Calculated properties

At the DD-PBE0 level, H interstitial in amorphous Ga-Zn-O (Ga:Zn = 1:1) (E<sub>F</sub> at the CBM, referenced to ½H<sub>2</sub>) (remark: a learned potential made the glass; not checked against measurements) shows a standard deviation over sites of the formation energy (charge +1) of 0.22 eV and a standard deviation over sites of the formation energy (charge -1, counting only the hydride at -1) of 0.35 eV.

At the r2SCAN+rVV10 level, the reaction Hf-O-H* + Hf(NMe2)4 → Hf-O-Hf(NMe2)3* + HNMe2 (next cycle's ligand exchange; following O-H* + HfCl4 → O-HfCl3* + HCl and then O-HfCl3* + H2O → O-HfCl2(OH)* + HCl and then O-HfCl2(OH)* + H2O → O-HfCl(OH)2* + HCl and then O-HfCl(OH)2* + H2O → O-Hf(OH)3* + HCl; the grafted Hf is bonded to one O and one OH of the surface) on OH-terminated α-cristobalite SiO<sub>2</sub>(101), 4.9 single SiOH/nm² (surface supercell of 1.63 nm²) (remark: other bonds change too) shows a zero-point correction to the activation barrier (from the adsorbed state) of -0.10 eV, a zero-point correction to the transition-state energy (relative to the separated reactants) of -0.04 eV and a zero-point correction to the reaction energy (from the separated reactants to the separated products) of 0.02 eV.

According to RPBE, tetragonal tungsten disilicide (I4/mmm, tetragonal) (C11b crystal, compressed along [001], cell otherwise free to relax) (remark: past the first instability in r2SCAN) has a true compressive stress (at 18% compressive strain) of 154.4 GPa, a true compressive stress (at 20% compressive strain) of 184.9 GPa, a true compressive stress (at 22% compressive strain) of 223.9 GPa, a true compressive stress (at 24% compressive strain) of 265.5 GPa, a true compressive stress (at 26% compressive strain) of 317.6 GPa and a true compressive stress (at 28% compressive strain) of 374.0 GPa.

At the HSE06 on r2SCAN geometries level, an O atom (neighbours Ga at 1.84 Å (which has 3 O), Zn at 1.88 Å (4 O), Zn at 1.88 Å (4 O); 3.22 Å from the defect) at an O vacancy holding one H (charge 0; as H on metal; the missing O was bonded to 3 Ga; nearest metals Ga at 1.7 Å, Ga at 1.9 Å, Ga at 2.1 Å, Zn at 2.6 Å and Zn at 3.4 Å) in Ga-Zn-O in the amorphous phase (Ga:Zn at. ratio 1:2) (remark: not checked against measurements; a learned potential made the glass; it may ionize in a larger cell; this form is never the stable one in HSE06) shows an isotropic ¹⁷O hyperfine coupling of -49.1 MHz, a principal ¹⁷O hyperfine value (smallest in size) of -37.5 MHz, a principal ¹⁷O hyperfine value (middle in size) of -37.7 MHz and a principal ¹⁷O hyperfine value (largest in size) of -72.2 MHz.

According to BEEF-vdW on rev-vdW-DF2 geometries, an ordered monolayer of the phosphonic acid C4H11O3P (R-PO(OH)2 → RPO3H* + H*, R = butyl, H* on a surface anion) on bare monoclinic HfO2(001) (2.53 molecules per nm², 2 per cell) (remark: this kind of calculation missed its lab check; such changes were mostly too negative; protons moved, so the layer isn't quite the equation's product; includes a rearrangement of the surface) has a change in work function on coating (the step in the vacuum level, with no band bending) of -2.09 eV.

At the ωB97M-V//r2SCAN+rVV10 level, SiI<sub>4</sub>/hydroxylated α-Al<sub>2</sub>O<sub>3</sub>(0001), bridging OH density 15.3 nm⁻² (not dissociated, surface concentration 0.73E14 cm-2) (remark: not checked against measurements) shows an adsorption energy (negative if bound) of -0.68 eV.

According to r2SCAN, a Ga atom (bonded to 4 O; 3.69 Å from the defect) at interstitial H (charge +1; as a hydroxyl; nearest metals Ga at 2.4 Å, Ga at 2.5 Å, Ga at 2.5 Å, Ga at 2.7 Å and Ga at 2.8 Å) in Ga<sub>2</sub>O<sub>3</sub> (amorphous) (remark: such values missed their lab check; a learned potential made the glass; the sign means little, as η is near 1) has a quadrupole coupling C_Q of ⁷¹Ga of -9.2 MHz and a field-gradient asymmetry η of 0.99.

At the optB88-vdW//rev-vdW-DF2 level, CH<sub>3</sub>OH_ads → CH<sub>3</sub>O_ads + H_ads on silicon-terminated tetragonal MoSi<sub>2</sub>(112) (remark: not checked against measurements) shows a reaction energy (each species adsorbed separately) of -1.42 eV.

According to HSE06 (relaxed in HSE06) + transition-state theory with r2SCAN prefactors, H_i in a-In-Ga-Zn-O (In:Ga:Zn = 5:1:3) (168-atom model no. 4) (remark: a learned potential made the glass; the activation energy is too high, to judge by measurements) has an activation energy of the defect's diffusivity (charge +1, 100 to 400 °C) of 1.29 eV and a log10 of the diffusivity's Arrhenius prefactor in cm²/s (charge +1, 100 to 400 °C) of -2.2.

At the r2SCAN level, an O atom (bonded to 1 In, 1 Ga and 1 Zn at 1.82 to 2.06 Å) in amorphous In-Ga-Zn oxide (In:Ga:Zn = 2:1:2) (defect-free, quenched sample 1) (remark: such values missed their lab check; a learned potential made the glass; the sign means little, as η is near 1) shows a quadrupole coupling C_Q of ¹⁷O of 5.03 MHz and a field-gradient asymmetry η of 0.91.

According to rev-vdW-DF2, the band of the rock of SiH2 bonded to Cl and Si (mixed with the motion of the slab's own bonds; one mode per cell) at the reacting site after the step SiH2Cl2(g) → SiH2Cl* + Cl* (at the two atoms of one dimer (bare Si and bare Si)) on otherwise H-covered Si(001)-2×1 (2.4 nm² cell) (remark: not checked against measurements; the product may have lower forms) has an infrared intensity (per cell, field normal to the surface) of 0.7 km/mol.

At the rev-vdW-DF2 level, PF<sub>3</sub>* on Ni(111) (A = 0.85 nm²) shows a work function (4.7 per nm²) of 5.55 eV, a mean Bader charge per adsorbate (4.7 per nm²) of 0.00 e, a work function (5.9 per nm²) of 5.89 eV and a mean Bader charge per adsorbate (5.9 per nm²) of -0.02 e.

According to r2SCAN, an O atom (bonded to 3 In; 3.62 Å from the defect) at interstitial H (charge -1; as a hydroxyl; nearest metals Zn at 2.4 Å, Zn at 2.5 Å, In at 2.7 Å, In at 2.7 Å and In at 3.5 Å) in In-Zn-O in the amorphous phase (In:Zn at. ratio 5:1) (remark: such values missed their lab check; a learned potential made the glass; it may ionize in a larger cell; metals trap two of the electrons, and in HSE06 such forms are almost never as stable as charge +1; includes a lasting rearrangement of the glass) has a quadrupole coupling C_Q of ¹⁷O of 4.84 MHz and a field-gradient asymmetry η of 0.80.

According to PBEsol ΔSCF on HSE06 geometries, the mean line of the regular In atoms inside the amorphous InGaZnO4 in a stack of a-SiO<sub>2</sub>/a-InGaZnO<sub>4</sub> stack (remark: one small model of the interface) has a difference of the In 3d binding energy from that of gaseous InCl3 (the solid's counted from the valence band maximum of amorphous InGaZnO4, and the gas's from the vacuum level) of -10.17 eV.

At the r2SCAN level, the Al_Ni substitutional defect at the Σ11 (113) symmetric [1-10]-tilt grain boundary in fluorite NiSi<sub>2</sub> (optimal segregation site, A = 0.72 nm² per solute atom) shows a shortest Al-Si distance from the solute of 2.50 Å, a Bader charge of the Al solute of 1.98 e and a Voronoi volume of the Al solute of 15.0 Å³.

According to PBEsol, polar Pca2₁ orthorhombic Hf<sub>0.5</sub>Zr<sub>0.5</sub>O<sub>2</sub> ((011)-oriented film, ε = +1% (biaxial), one Hf<sub>16</sub>Zr<sub>16</sub>O<sub>64</sub> special quasirandom structure, monodomain, x1 along the long cell axis, x3 along P referenced to fluorite) (remark: not checked against measurements) has a piezoelectric constant d33,f of a clamped film (along its normal) of -2.30 pm/V.

At the HSE06 level, an adatom of Hf on free-standing monolayer 1T-SnS2 (remark: depends on the cell's size; the same atoms are lower as another defect; not checked against measurements) shows a formation energy when neutral (from hcp Hf) of 0.06 eV.

At the HSE06 (relaxed in HSE06) level, H_i in a-In-Ga-Zn-O (In:Ga:Zn = 3:2:1) (remark: a learned potential made the glass; not checked against measurements; the RPA puts such levels lower in energy; some of its traps are shallow in r2SCAN, and may ionise in a larger cell) shows a standard deviation over sites of the transition level (+1/-1) of 0.22 eV and a standard deviation over sites of the transition level (+1/-1, after any downhill hop at each charge) of 0.20 eV.

According to binary-encounter-Bethe (BEB) theory on Hartree-Fock orbitals with an ωB97M-V threshold, gaseous AlCl(OtBu) (name: (tert-butoxo)chloroaluminium) (remark: not checked against measurements) has a total electron-impact ionization cross section at 10 eV of 0.297 Å², a total electron-impact ionization cross section at 12 eV of 0.623 Å², a total electron-impact ionization cross section at 15 eV of 2.07 Å², a total electron-impact ionization cross section at 20 eV of 6.00 Å², a total electron-impact ionization cross section at 30 eV of 11.7 Å² and a total electron-impact ionization cross section at 50 eV of 16.5 Å².

At the HISS + transition-state theory with a kT/h prefactor level, a Si dangling bond (backed by three Si, a centre of the Pb family) near the interface of Si<sub>2</sub>N<sub>2</sub>O layer on Si(001) (0.8 Å into the Si from interface 1, total charge 0, reaction: Si-H → bare Si + H in a nearby bond) (remark: one path at one site in one model; the same calculation in HSE06 missed its lab check) shows a log10 of the zero-point-corrected forward rate per second (at 125 °C) of -23.4, a log10 of the zero-point-corrected forward rate per second (at 400 °C) of -8.3, a log10 of the zero-point-corrected reverse rate per second (at 125 °C) of 1.3 and a log10 of the zero-point-corrected reverse rate per second (at 400 °C) of 6.3.

At the RPBE ΔSCF on r2SCAN+rVV10 geometries level, a W atom (in C5O5W; bonded to 5 C, and to 3 W of the surface) of the adsorbed product of the step W(CO)6 → W(CO)5* + CO* on clean W(110) surface (coverage 0.88 × 10¹⁴ cm⁻²) (remark: its lab check passed, but had no case like this; the product may have lower forms; less sure for a transition metal in a compound) shows a core-level W 4f7/2 binding energy (from the Fermi level, calibrated to one measured line) of 31.06 eV and a core-level W 4f7/2 binding-energy shift (relative to the substrate's own line) of -0.33 eV.

According to HSE06 (partly with r2SCAN force constants) + T-matrix and Boltzmann transport, K replacing In in c-indium sesquioxide (1 × 10²⁰ cm⁻³ defects in the -2 charge state on S<sub>6</sub> indium sites, excluding phonon scattering by free carriers) (remark: the same calculation in r2SCAN missed its lab check on dopants that give free carriers; the defect's scattering is probably a little low) has a mean phonon-defect scattering rate (0.5 THz) of 0.038 ns⁻¹, a mean phonon-defect scattering rate (1 THz) of 0.50 ns⁻¹, a mean phonon-defect scattering rate (1.5 THz) of 2.3 ns⁻¹, a mean phonon-defect scattering rate (2 THz) of 12 ns⁻¹, a mean phonon-defect scattering rate (3 THz) of 45 ns⁻¹ and a mean phonon-defect scattering rate (4 THz) of 37 ns⁻¹.

At the detailed balance with unit sticking on rev-vdW-DF2 level, acetylacetone (Hacac) adsorbed on the Mo(111) surface (Hacac: acetylacetone (enol)) (remark: this method missed its lab check on binding energies) shows a log10 of the desorption rate constant in s⁻¹ (200 °C) of -7.4, a log10 of the desorption rate constant in s⁻¹ (300 °C) of -2.8 and a log10 of the desorption rate constant in s⁻¹ (400 °C) of 0.4.

According to r2SCAN+rVV10, a free-standing (100) slab of polar orthorhombic (Pca21) ZrO<sub>2</sub> with 6 cation layers (P ∥ c, 4 H<sub>2</sub>O(ads) per face, 26 Å² cell) (remark: not checked against measurements) has a surface stress along the cell's 5.06 Å edge (positive if tensile) of -0.41 N/m, a surface stress perpendicular to the cell's 5.06 Å edge (positive if tensile) of -1.46 N/m and a magnitude of the shear surface stress along the cell's 5.06 Å edge of 0.21 N/m.

At the rev-vdW-DF2//r2SCAN+rVV10 level, the reaction Cl(g) → Cl(surface) on initially clean Ag(100) after adsorption of 9.0 Cl atoms per nm² (cell area 1.33 nm²) (remark: r2SCAN+rVV10 missed its lab check; a rebuilt layer, which a real surface needn't reach) shows a mean reaction energy (from zero up to this coverage) of -2.86 eV.

According to HSE06+D3(BJ)//r2SCAN+rVV10, the Mo cluster of 6 atoms on β-Si<sub>3</sub>N<sub>4</sub>(10-10) carrying 4.5 NH<sub>2</sub>/nm² and 4.5 NH/nm² (lowest total energy among the structures sampled, no cluster-surface reaction) (remark: the same calculation in r2SCAN+rVV10 missed its lab check; may include a change of the surface itself) has a binding energy per atom against free atoms (positive if bound) of 3.25 eV.

At the B2GP-PLYP-D3(BJ)//ωB97X-D3(BJ) level, gaseous TiCl3(OMe) (name: trichloro(methoxo)titanium) (remark: not checked against measurements) shows a vertical ionization energy of 11.09 eV, an adiabatic ionization energy of 10.66 eV, a vertical electron affinity of 1.25 eV, an adiabatic electron affinity of 1.99 eV and an anion vertical detachment energy of 2.53 eV.

According to PBEsol, an isolated Cu adatom on Cu(100) with 0.25 ML of In substituted into the surface layer (remark: the same calculation in r2SCAN+rVV10 missed its lab check on metal adatoms; the adatom is metastable, as it's lower once it enters or rearranges the surface; the added element's arrangement is assumed) has an adsorption energy from the free atom (negative if bound) of -3.176 eV.

According to a collision-limit estimate on ωB97M-V//PBE0-D3(BJ), the gas-phase reaction SbMe2Cl → SbMe2 + Cl (remark: not checked against measurements) has a log10 of an upper bound on the high-pressure rate constant in s⁻¹ (200 °C) of -21.9, a log10 of an upper bound on the high-pressure rate constant in s⁻¹ (300 °C) of -15.2 and a log10 of an upper bound on the high-pressure rate constant in s⁻¹ (400 °C) of -10.5.

At the r2SCAN-D4/SMD//B3LYP-D4 level, the oxidation of the Si-Si bond in the silicon cluster model SiH<sub>2</sub>(SiH<sub>3</sub>)-SiH<sub>3</sub> by aqueous H<sub>2</sub>O<sub>2</sub>/HCl (3 extra waters included explicitly, relative to the preassociated etchant at 1 M, single-step oxidation path) (remark: this method missed its lab check) shows a Gibbs energy barrier at 25 °C (largest rise from the reactants or any minimum reached first) of 90.3 kJ/mol and a log10 of the Eyring rate per bond in s⁻¹ (25 °C, 1 mol/L of preassociated etchant) of -3.0.

According to r2SCAN+rVV10, aluminum substituted on the hafnium site at the 180° domain wall on (010) in ferroelectric Pca2_1 Hf<sub>0.5</sub>Zr<sub>0.5</sub>O<sub>2</sub> (Pbca-type DW (tetragonal-mode reversal, no polar-layer shift), alternating (001) cation planes, charge state -1, defect site (0, 0, 0) of the nonpolar parent, 53 Å² of DW per defect, DW migration with O crossing the cation plane) (remark: not checked against measurements) has a barrier for the same area of wall without the defect of 0.743 eV.

According to HSE06 on r2SCAN geometries, a Ga atom (neighbours O at 1.79, 1.84, 1.88 and 1.90 Å; nearest metal Zn at 2.75 Å; 6.15 Å from the defect) at an O vacancy holding one H (charge 0; as H on metal; the missing O was bonded to 1 Ga and 3 Zn; nearest metals Ga at 1.8 Å, Zn at 1.9 Å, Zn at 2.2 Å, Zn at 2.7 Å and Zn at 3.3 Å) in amorphous In-Ga-Zn-O (In:Ga:Zn = 1:3:6) (remark: not checked against measurements; a learned potential made the glass; this method's Ga and In couplings were 30 to 70% too small in two measured radicals; the isotropic part lacks core polarization; this form is never the stable one in HSE06) has an isotropic ⁶⁹Ga hyperfine coupling of 48.6 MHz, a principal ⁶⁹Ga hyperfine value (smallest in size) of 45.8 MHz, a principal ⁶⁹Ga hyperfine value (middle in size) of 46.3 MHz and a principal ⁶⁹Ga hyperfine value (largest in size) of 53.8 MHz.